Calculated properties

1. tetragonal Ti5AlI2 (I4/mmm, no. 139): LDA (remark: doubtful: it includes the strain energy of another functional's geometry) ΔEf -0.51 eV atom⁻¹
2. IrSi2, (111) film, about 10 Å thick, with Al for the outermost Si: r²SCAN calculated Eg 0.00 eV
3. α-Ga2O3, Cd_Ga defect, 25% Cd: PBEsol a 5.160 Å, unit-cell edge length c 13.77 Å, average of the 6 shortest interatomic distances from the doping site 2.252 Å, ΔV/V (per-atom volumes) 8.685 %
4. rhombohedral Ba2CuO2Cl (R-3m, no. 166), neutral O_i defect, 24-atom cell: PBEsol maximum host-atom displacement Δr_max 0.231 Å
5. tetragonal Sc3Y2N5 (I4/mmm, no. 139), neutral V_N defect (next to 1 Sc and 5 Y), 50-atom cell, from the pure elements: r²SCAN+D3(BJ) (remark: doubtful: it includes the strain energy of another functional's geometry) E_form 3.85 eV
6. tetragonal NaLiCl2 (P4/mmm, no. 123): r²SCANh (remark: doubtful: it includes the strain energy of another functional's geometry) formation energy referenced to the Fm-3m phases of NaCl and LiCl 35.06 meV/atom
7. monoclinic ZnGeO2 (Pm, no. 6): PBEsol bulk modulus B0 31 GPa
8. Fe2P-type Pt2Ge, (10-10) facet, 11.7 Å film: PBEsol mean density of states in a window of roughly ±0.2 eV centred on EF 0.314 states/eV per atom